First-principles data

At the r²SCAN level, vacant O site near the boundary between non-crystalline Al2O3 and non-crystalline InGa3Zn2O8 (3.9 Å into the amorphous InGa3Zn2O8 from interface 2, at a site bonded to 2 Ga + 1 Zn) (remark: one site in one model; shallow levels aren't counted; a lower structure may be missing) shows a stable charge with the Fermi level at the VBM of amorphous InGa3Zn2O8 of 2 e and a stable charge with the Fermi level at the CBM of amorphous InGa3Zn2O8 of 0.00 e.